At the vdW-DF-cx level, AlAuO₂ [No. 123] shows a heat of formation of -1.19 eV per atom.